{"formula": "Ta-doped Σ3 (112)[1-10] symmetric tilt grain boundary of fcc Cu", "case": "one segregated atom for every 0.63 nm² of boundary", "xc": "DFT (r2SCAN)", "remark": "only its sign was checked against measurements", "Rice-Wang change in the work of separation per solute atom (negative if embrittling) (solute at its most stable site on either fracture surface) [eV]": 0.16, "change in the work of separation per area (solute at its most stable site on either fracture surface) [J/m²]": 0.04}
{"formula": "Ag at the Σ9 (221)[1-10] symmetric tilt grain boundary in bcc Mo", "case": "one solute atom per 0.89 nm²", "xc": "RPBE", "remark": "only its sign in r2SCAN was checked against measurements", "Rice-Wang change in the work of separation per solute atom (negative if embrittling) (solute at its most stable site on either fracture surface) [eV]": -1.54}